Sm2Mo2C3 in C2/m, (001) surface by r2SCAN → surface energy σ 1.49 J/m²